First-principles data

## ZrMoN2 (P-3m1), P-3m1 order with 25% unlike pairs
PBEsol results
density of states within about 0.4 eV of the Fermi energy: 0.387 states/eV per atom
ΔE relative to the P3m1 configuration: -16.13 meV atom⁻¹

## MnHgSe₂ (No. 160)
PBE results
remark: not the ground state
V/N: 28.0 A^3/atom

## Ga₃AlS₆ (No. 146)
HSE06@PBE results
computed minimum vertical band gap: 2.249 eV

## Sc₃GaN₄ (No. 166)
PBE0 results
computed band gap: 2.28 eV

## CdZn₂S₂Te (No. 156), +1% biaxial strain in the (11-20) plane
PBEsol results
energy difference ΔE with respect to the unstrained lattice: 1.175 meV atom⁻¹
mean biaxial stress (tension positive): 0.946 GPa

## LaIrGe (No. 109), +1.6% uniaxial strain along [001]
r2SCAN results
V/N: 22.7 A^3/atom

## Ti₄Mo₄C₅ (No. 8)
r2SCAN results
density of states within about 0.4 eV of the Fermi energy: 0.493 states/eV per atom

## Al₂YLuO₆ (No. 6)
PBE results
mass per unit volume: 5.857 g/cm^3
mean NN distance: 1.938 Å
a-axis length: 5.903 Å
lattice parameter b: 3.403 Å
lattice parameter c: 6.165 Å
interaxial angle β in the conventional cell: 108.6 deg